{"formula": "melt-quenched amorphous InGaZnO4 (quench rate 3 K/ps)", "case": "O atom (bonded to 2 In, 1 Ga and 1 Zn; 2.82 Å from the defect) at an O vacancy (charge 0; the missing O was bonded to 1 In and 2 Ga; nearest metals Ga at 1.5 Å, Ga at 1.7 Å, In at 2.4 Å, In at 3.2 Å and Ga at 3.6 Å)", "xc": "LAK on r2SCAN geometries", "remark": "such values missed their lab check; a learned potential made the glass", "¹⁷O quadrupolar coupling constant C_Q [MHz]": 1.92}